| Compound | Space group | System | Theory | Remark | Result |
|---|---|---|---|---|---|
| diamond (C) | - | point defect Y_C, net spin 0 μB at charge +1 and 1 μB at charge 0 | r2SCAN | the spin is unsure; may be a broken-symmetry spin state | mass-weighted displacement ΔQ between the charge states (+1/0) 0.42 amu^½ Å; largest displacement of an atom between the charge states (+1/0) 0.04 Å |
| interstitial O near SiO2 on Si-strained Si0.5Ge0.5(001) | - | 2.4 Å into the amorphous SiO2 from interface 1, bonded to 2 Si at charge 0, bonded to 2 Si at charge -2 | HSE06 | one site in one model; one charge is only metastable; the defect moves or rebonds away from this site; its depth differs with its charge; this method missed its lab check; includes rebonding | mass-weighted displacement ΔQ between the charge states (0/-1) 13.5 amu^½ Å |
| wurtzite ZnO | P63mc | Sb on Zn's site, net spin 0 μB at charge +3 and 1 μB at charge +2, in a metastable form at charge +3 | HISS | one charge is never the lowest (negative U) | mass-weighted displacement ΔQ between the charge states (+3/+2) 1.74 amu^½ Å; largest displacement of an atom between the charge states (+3/+2) 0.13 Å |
| anatase TiO2 | I41/amd, tetragonal | point defect Co_Ti, net spin 3 μB at charge +2 and 2 μB at charge +1, in a metastable form at charge +2 | HSE06 | the same atoms are lower as another defect | mass-weighted displacement ΔQ between the charge states (+2/+1) 2.30 amu^½ Å; largest displacement of an atom between the charge states (+2/+1) 0.19 Å |
| theta-Al2O3 | - | point defect Vac_O, on the O site with 3 Al neighbours at a mean 1.79 Å, net spin 1 μB at charge +1 and 0 μB at charge 0, in a metastable form at charge +1 | DD-r2SCAN | one charge is never the lowest (negative U) | mass-weighted displacement ΔQ between the charge states (+1/0) 2.06 amu^½ Å; largest displacement of an atom between the charge states (+1/0) 0.22 Å |
| HfZrO4 | Pc | interstitial N, net spin 0 μB at charge +5 and 1 μB at charge +4, in a metastable form at charge +4 | HISS | one charge is never the lowest (negative U); an unsure charge correction; a lower structure may be missing | mass-weighted displacement ΔQ between the charge states (+5/+4) 6.09 amu^½ Å; largest displacement of an atom between the charge states (+5/+4) 0.73 Å |
| cubic Y2O3 | Ia-3, cubic | point defect Fe_Y, on the Y site with 6 O neighbours at a mean 2.28 Å, net spin 4 μB at charge -1 and 3 μB at charge -2, in a metastable form at charge -1 | HSE06 | - | mass-weighted displacement ΔQ between the charge states (-1/-2) 3.57 amu^½ Å; largest displacement of an atom between the charge states (-1/-2) 0.38 Å |
| 4H-SiC | P63mc, hexagonal | Ge_Si-Vac_C complex, on the hexagonal site of Si and the quasi-cubic site of C, net spin 0 μB at charge +2 and 1 μB at charge +1 | HSE06 | - | mass-weighted displacement ΔQ between the charge states (+2/+1) 1.86 amu^½ Å; largest displacement of an atom between the charge states (+2/+1) 0.18 Å |
| low quartz (SiO2) | - | Al_Si-As_Si complex, net spin 1 μB at charge +1 and 0 μB at charge 0 | DD-r2SCAN | - | mass-weighted displacement ΔQ between the charge states (+1/0) 2.16 amu^½ Å; largest displacement of an atom between the charge states (+1/0) 0.17 Å |
| monoclinic HfO2 | P21/c | W on Hf's site next to interstitial H, net spin 1 μB at charge +2 and 2 μB at charge +1, in a metastable form at charge +1 | HSE06 | the pair isn't bound at some charges | mass-weighted displacement ΔQ between the charge states (+2/+1) 1.71 amu^½ Å; largest displacement of an atom between the charge states (+2/+1) 0.11 Å |
| tetragonal SrTiO3 | I4/mcm, tetragonal | point defect Os_Ti, net spin 3 μB at charge +1 and 2 μB at charge 0 | DD-r2SCAN | depends on the cell's size; may include a distortion of the host itself | mass-weighted displacement ΔQ between the charge states (+1/0) 1.52 amu^½ Å; largest displacement of an atom between the charge states (+1/0) 0.08 Å |
| zinc-blende SiGe | F-43m | P on Si's site next to a vacancy of Si, an ordered alloy, net spin 0 μB at charge +1 and 1 μB at charge 0 | HSE06 | the same atoms are lower as another defect; the spin is unsure | mass-weighted displacement ΔQ between the charge states (+1/0) 2.54 amu^½ Å; largest displacement of an atom between the charge states (+1/0) 0.14 Å |
| zinc-blende GaSb | F-43m, cubic | point defect Ga_Sb, net spin 0 μB at charge 0 and 1 μB at charge -1 | HISS | the spin is unsure | mass-weighted displacement ΔQ between the charge states (0/-1) 5.88 amu^½ Å; largest displacement of an atom between the charge states (0/-1) 0.55 Å |
| O vacancy near the a-Al2O3/SnO(001) interface | - | 2.6 Å into the amorphous Al2O3 from interface 2, at a site bonded to 3 Al | HSE06+D3(BJ) | one site in one model; a lower structure may be missing; this method missed its lab check; includes rebonding | mass-weighted displacement ΔQ between the charge states (+2/0) 10.8 amu^½ Å |
| c-In2O3 | - | F_i-H_i complex, net spin 1 μB at charge +1 and 0 μB at charge 0 | DD-r2SCAN | - | mass-weighted displacement ΔQ between the charge states (+1/0) 3.26 amu^½ Å; largest displacement of an atom between the charge states (+1/0) 0.19 Å |
| monoclinic Ga2O3 | - | point defect Be_Ga, on the Ga site with 4 O neighbours at a mean 1.84 Å, net spin 1 μB at charge 0 and 0 μB at charge -1 | HISS | - | mass-weighted displacement ΔQ between the charge states (0/-1) 3.06 amu^½ Å; largest displacement of an atom between the charge states (0/-1) 0.39 Å |